Simulation summary

Crystal & Space group & Functional & Result \\
\hline
Hf2MoPd & Fm-3m, No. 225 & DFT-r2SCAN & K_0 171 GPa \\
BaCuPuSe3 & Cmcm & r²SCAN+rVV10 & conduction-band effective mass 5.70 m0 \\
CoK2Pt2S4 & C2/m, No. 12 & DFT-r2SCAN & conduction-band effective mass 3.10 m0 \\
CrCuS4V & Imma, No. 74 & DFT-r2SCAN & S 3p electron count per atom (filled states) 4.7; centroid of the occupied S 3p PDOS (E_F = 0) -3.50 eV \\